With r²SCAN+rVV10, we obtain for a freestanding (100)-oriented tetragonal HfO$_2$ (P42/nmc) thin film with a thickness of 8 cation layers (indexing cell: 3.6 × 3.6 × 5.2 Å, supercell: 1×2, surfaces: bare) (remark: not checked against measurements; it may have no barrier to the lower form; only metastable) an average metal–oxygen bond distance for O bonded to 2 cations on the side with the lower vacuum level of 2.04 Å, an average Bader charge of 2-fold cation-coordinated oxygen at the lower-vacuum-level surface of -1.26 e, an average metal–oxygen bond distance for O bonded to 3 cations on the side with the lower vacuum level of 2.15 Å and an average Bader charge of 3-fold cation-coordinated oxygen at the lower-vacuum-level surface of -1.31 e.
Calculations on a polar o-phase (Pca21) Hf$_{0.5}$Zr$_{0.5}$O$_2$ (011) film with 6 layers of metal ions and vacuum on both sides (c-axis polarization, alternating hafnium and zirconium planes, uncovered surfaces) with r²SCAN+rVV10 (remark: not checked against measurements; it may have no barrier to the lower form; only metastable) yield an avg. O bond length (O CN = 2, negative polar face) of 2.00 Å, an average partial charge (Bader) of O with cation coordination number 2 at the negative polar surface of -1.24 e, an avg. O bond length (O CN = 3, negative polar face) of 2.12 Å and an average partial charge (Bader) of O with cation coordination number 3 at the negative polar surface of -1.31 e.